With GGA-PBE, we obtain for the (100) surface of EuPd2Si2 [I4/mmm] (4.2 Å film) (remark: doubtful: it includes the strain energy of another functional's geometry) a surface energy of 1.18 J m⁻². Calculations on a (11-20)-oriented surface of MoSi3C4 [P3m1] (4.6 Å film) with rev-vdW-DF2 (remark: doubtful: it includes the strain energy of another functional's geometry) yield a surface energy of 2.64 J m⁻².